- C2 Ca1 (Immm): r2SCAN formation energy -0.14 eV per atom [expt.: C2 Ca1 (I4/mmm): formation enthalpy = -62.7 kJ/mol (298 K)]
- Ba1 Pt2 Y1 (P4/mmm): r2SCAN formation energy -1.05 eV per atom
- Sn1 Te4 Th1 Tl2 (P2/m): r2SCAN+rVV10 formation energy -0.76 eV per atom
- As1 Au2 Ca2 Sb1 (P3m1): r2SCAN formation energy -0.94 eV per atom
- Ir1 Te5 (C2/m): r2SCAN+rVV10 formation energy -0.12 eV per atom
- Cl8 Cs3 Mn2 Tl1 (P-3m1): r2SCAN+U+rVV10 formation energy -1.83 eV per atom
- C2 Mn1 O6 Rb1 (P-1): r2SCAN+U formation energy -1.81 eV per atom
- B2 C1 Ni2 Tm1 (I4/mmm): r2SCAN formation energy -0.59 eV per atom
- AcNF (C2/m): r2SCAN formation energy -2.63 eV per atom
- Ce1 F7 Zr1 (P21): r2SCAN+U formation energy -4.22 eV per atom
- Ra2GaHP4O14 (P-1): r2SCAN formation energy -2.58 eV per atom
- C16H13BrFN3O2S (P-1): r2SCAN+rVV10 formation energy -0.11 eV per atom
- Al1 Na4 O8 V3 (C2/m): r2SCAN+U formation energy -2.46 eV per atom
- NiPd3Sb2 (Cmc21): r2SCAN formation energy -0.35 eV per atom
- La2Pd3Zn4In (P-4m2): r2SCAN formation energy -0.62 eV per atom
- Ca1 In1 Pt4 (F-43m): r2SCAN formation energy -0.73 eV per atom